First-principles data

Task: estimate the r2SCAN+rVV10 result for an isolated Cu adatom on one Pd layer pseudomorphic with Ru(0001) (remark: the added element's arrangement is assumed).
Answer: shortest adatom–Pd bond length at the global-minimum site 2.47 Å, adsorption height at the most stable site, measured from the clean surface's topmost atom 1.90 Å, atoms-in-molecules (AIM) charge at the lowest-energy site 0.22 e, absolute value of the Hirshfeld-projected spin moment on the adatom, most stable site 0.00 μB and hcp versus fcc hollow energy difference, hcp minus fcc 0.003 eV

Q: What does LAK give for a stack of amorphous Al2O3 between TaN(001) electrodes (interface 1) (remark: one small model of the interface; the same calculation in HSE06 failed its lab check on electron barriers)?
A: The E_F − E_VBM of the oxide is 4.11 eV.

Q: What does r²SCAN give for the (20-25) twin in WC-type MoP (remark: a lower structure may exist; may depend on the cell's size)?
A: The radius of the largest interstitial hole, to the nearest nucleus is 2.24 Å.

Q: What does r2SCAN-D4/SMD//B3LYP-D4 give for NH4⁺-assisted Si–Ge cleavage by aqueous HF2⁻ in the SiH2(GeH3)-GeH3 model of SiGe (1 M pre-complexed etchant, +3 explicit H2O, associative route) (remark: this method missed its lab check; in ωB97M-V/SMD it lies below a neighboring minimum, so is no barrier from that side)?
A: The Gibbs free energy of the fourth transition state (H transfer) relative to the separated reactants at 25 °C is 72.6 kJ mol⁻¹.

Q: What does DD-PBE0 on r2SCAN geometries give for amorphous Al2O3 with one added Ca atom (net charge +2, Fermi energy at midgap, cell average over ground-state sites) (remark: not checked against measurements; a learned potential made the glass; the glass settled further in some cells)?
A: The solution energy relative to a free calcium atom is -5.96 eV.

Task: estimate the r²SCAN result for O vacancy close to the Al0.25Ga0.75N(0001)/Al2O3 interface (depth 3.2 Å in a-Al2O3 from interface 2 with the N face (000-1) of Al0.25Ga0.75N, site with 3 Al neighbours) (remark: one site in one model; shallow levels aren't counted; includes a wider rearrangement of the stack; a lower structure may be missing).
Answer: preferred charge state in the p-type limit (Fermi level at the Al0.25Ga0.75N VBM) 2 e and q (E_F at Al0.25Ga0.75N CBM) 0.00 e

Task: estimate the r2SCAN on HSE06 geometries result for Mg on Al's site in α-Al2O3 (R-3c) (charge 0, spin 1/2, about C1 symmetry, nucleus: O with 3 Al at 1.84 to 1.91 Å and 1 Mg at 2.10 Å, 2.68 Å from the atom with the most spin).
Answer: electric quadrupole interaction constant eQV_zz/h of O-17 3.22 MHz and Voronoi spin population of the atom 0.032 electrons

Q: What does r2SCAN+rVV10 give for the reaction HF(g) → HF(surface, split or whole) on silicon (111) surface, fully hydrogen-terminated with one H per top Si atom, after adsorbing 3.5 HF per nm² (A = 1.15 nm² per surface cell) (remark: this method missed its lab check on metals; a rebuilt layer, which a real surface needn't reach)?
A: The mean reaction energy between zero coverage and this coverage is -1.12 eV and the avg. reaction energy, initial coverage 2.6 nm⁻², final coverage as stated is -1.06 eV.

Task: estimate the r2SCAN on r2SCAN+rVV10 geometries result for a surface N atom (bonded to 2 H and Al, and to Al of the adsorbate; accepting an H bond from N, donating 2 H bonds to N; 0.1 Å above the adsorbate-free surface's top heavy atom) beside intact adsorbed AlMe2Cl on NH2-terminated AlN(0001) with NH3 replacing NH2 on one in four of the top Al atoms (adsorption density 1.00 nm⁻²) (remark: the slab has an unscreened polarization field).
Answer: ground-state partial charge on N from Bader analysis -1.78 e and atoms-in-molecules (AIM) charge on N with the core vacancy present and its charge counted -1.51 e

Task: estimate the HISS result for an O vacancy near the interface of HfO2/SiO2 on Si(001) (0.3 Å into the Si from interface 1, the upper (001) face of Si against SiO2, total charge 0, reaction: Si-Si + HF → Si-F + H-Si) (remark: one path at one site in one model; more than one step, with one saddle converged; not checked against measurements).
Answer: E_a (forward) 1.43 eV and E_a,rev 1.88 eV

Task: estimate the transition-state theory on r2SCAN+rVV10 result for H2 adsorbed on TiN(111), with a full layer of O in the places of the next N, and H on one O in three, carrying the product of O-H* + RuCp2 → O-Ru(C5H5)* + CpH (0.93 nm² cell) (remark: not checked against measurements).
Answer: log10 of the first-order rate constant for molecular desorption in s⁻¹ at 350 °C 13.1 and log10 of the first-order rate constant for molecular desorption in s⁻¹ at 450 °C 13.0

Q: What does ωB97M-V/SMD//B3LYP-D4 with no outer waters give for the aqueous conversion of [WO3(C2H4NO2)(OH)]²⁻ (distorted octahedral, singlet, ligand bound by 1 amine N and 1 carboxyl O) to [WO2(C2H4NO2)(OH)3]²⁻ (octahedral, singlet, ligand bound by 1 amine N) (balanced by liquid water; ligand, in any protonation state: glycinate) (remark: not checked against measurements)?
A: The ΔG°(25 °C) is 22.2 kJ mol⁻¹.

Q: What does transition-state theory on rev-vdW-DF2//r2SCAN+rVV10 give for the reaction Ru(EtCp)2 → C14H17Ru* + H* (by C-H scission, and then H2O leaves to the gas, taking the surface's OH with it; Ru(EtCp)2 = bis(ethylcyclopentadienyl)ruthenium) on Cu2O(100) surface bearing 5.6 bridging OH groups per nm², representing the native oxide of copper (1.43 nm² slab cell, gas phase at 10 Pa) (remark: this method missed its lab check on sticking probabilities)?
A: The activation energy of the reaction from the adsorbed state, from the local Arrhenius slope at 250 °C is 1.44 eV, the log10(k/s⁻¹) from the adsorbed state at 250 °C is -0.4, the log10(k_−1/s⁻¹) for the reverse step at 250 °C is 0.8 and the log10 of the reaction probability at 250 °C is -10.7.

Task: estimate the LC-ωPBE-D3(BJ)/SMD//B3LYP-D4 result for the aqueous cleavage of the In-O bond of In(OH)2(H2O)-OSn(OH)3 (a cluster model of an oxide of In, Ga, Zn or Sn, such as IGZO or ITO) by HF with H3O⁺ (3 additional explicit water molecules, 1 M preassociated etchant, incoming ligand binds to the metal first) (remark: this method missed its lab check; the change with temperature is unreliable; the metal has fewer neighbors than in many solids, so may react far more easily than its film; the metal may hold too few waters; ωB97M-V's barriers on metals are below measured ones; forms with a further bridge, which can be much lower, were left out).
Answer: log10 k (Eyring, per bond, k in s⁻¹, 80 °C, 1 M preassociated etchant) 5.3

Task: estimate the HSE06 ΔSCF on r2SCAN geometries result for an In atom (with a share of the trapped electrons; neighbours O at 2.15, 2.20 and 2.36 Å; nearest metal Ga at 2.71 Å; 1.49 Å from the defect) at an O vacancy (charge 0; the missing O was bonded to 1 In and 2 Ga; nearest metals In at 1.5 Å, Ga at 1.7 Å, Ga at 2.8 Å, Zn at 3.2 Å and Zn at 3.3 Å) in amorphous indium gallium zinc oxide with an atomic ratio of In:Ga:Zn = 2:1:1 (remark: not checked against measurements; a learned potential made the glass).
Answer: In 3d chemical shift in binding energy, referenced to the average of all In sites in the defect-free film -0.17 eV

Task: estimate the scalar-relativistic MP2 result for an isolated pair of neutral As and Rh atoms (lowest electronic state found, relative to the separate atoms) (remark: not checked against measurements).
Answer: pair potential V(r) at r = 0.45 Å 3114.7 eV, pair potential V(r) at r = 0.5 Å 2219.8 eV, pair potential V(r) at r = 0.6 Å 1178.8 eV, pair potential V(r) at r = 0.7 Å 682.5 eV, pair potential V(r) at r = 0.8 Å 418.5 eV and pair potential V(r) at r = 0.9 Å 262.5 eV

Q: What does r2SCAN+rVV10 give for the reaction CH3* + H* → CH4(g) (recombinative desorption) at two neighbouring rebonded atoms at a step's foot (Si-CH3 and Ge-H) on 2×1-reconstructed Si(001) with rebonded SB steps and no spectator adsorbates (lateral cell area of 4.73 nm²) (remark: not checked against measurements; other bonds change too; the steps were kept buckled, though a level form with spins is lower in some methods)?
A: The energy of reaction to the separated products is 1.53 eV, the reaction energy with products still adsorbed is 1.37 eV and the energy required to desorb the gaseous product is 0.16 eV.

Task: estimate the LC-ωPBE-D3(BJ)/SMD//B3LYP-D4 with no outer waters result for the aqueous conversion of [SnF(H2O)3]⁺ (distorted seesaw, singlet) to [SnF(H2O)4]⁺ (square pyramidal, singlet) (liquid water as the balancing species) (remark: not checked against measurements).
Answer: ΔG°(25 °C) 11.9 kJ mol⁻¹

Task: estimate the dielectric-dependent r2SCAN hybrid on r2SCAN geometries result for Be_Ga at the Ga core of the 90° Shockley partial dislocation in GaAs (gallium arsenide) (F-43m) (Burgers vector 1/6⟨112⟩, line along ⟨110⟩, glide plane (111), core structure: glide set, with the double-period reconstruction, one defect per 16.0 Å of line) (remark: the same calculation in r2SCAN missed its lab check in Si; includes the potential of a charged line, which depends on the cell).
Answer: E_b to the dislocation (E_b > 0 attractive), E_F at midgap, q_core = +1, q_bulk = -1 0.15 eV

Task: estimate the ωB97M-V//r2SCAN+rVV10 result for InMe3 adsorbed on bare hexagonal La2O3(0001) (non-dissociative adsorption, θ = 0.83 nm⁻²) (remark: not checked against measurements).
Answer: adsorption energy (negative if bound) -1.74 eV

Q: What does HSE06 give for a near-interfacial H_i defect in a heterostructure of HfO2/SiO2 on Si0.75Ge0.25(001) epitaxially strained to Si (1.6 Å into the amorphous SiO2 from interface 1, the upper (001) face of Si0.75Ge0.25 against SiO2, bonded to 1 O at charge +1, bonded to 1 Si at charge -1, Fermi level at the VBM of Si0.75Ge0.25, against H2 molecules) (remark: one site in one model; not checked against measurements)?
A: The E^f (q = -1) is 1.04 eV.

Task: estimate the HSE06 (relaxed in HSE06) result for interstitial Cl in amorphous In-Ga oxide (In:Ga = 1:2) (mean over sites, Fermi level at the conduction band minimum, against ½Cl2) (remark: a learned potential made the glass; not checked against measurements).
Answer: defect formation energy E^f[X^q] for q = -1 -0.45 eV

Task: estimate the HSE06-D3(BJ)//r2SCAN+rVV10 result for the reaction O-H* + Hf(MeCp)2Me(OMe) → O-Hf(MeCp)2(OMe)* + CH4 (Hf(MeCp)2Me(OMe) = methoxo(methyl)bis(methylcyclopentadienyl)hafnium) at a full inhibitor layer of bis(dimethylamino)dimethylsilane (bound by SiMe2(NMe2)2 + H* → SiC4H12N* + C2H7N; 1.7 per nm²) on amorphous HfO2 surface with an OH density of 6.7 nm⁻² (slab cell with a surface area of 1.19 nm²) (remark: not checked against measurements; a surface atom is drawn up, over an unknown barrier; one patch of a glass that a learned potential made; the separated products may be too high).
Answer: energy of the separated products relative to the separated reactants -0.78 eV

Task: estimate the CCSD(T)//ωB97X-D3(BJ) result for the gas-phase ion-pair formation e⁻ + SiHMe3 → SiMe3⁺ + H⁻ + e⁻ (remark: not checked against measurements).
Answer: 0 K thermochemical threshold energy 9.54 eV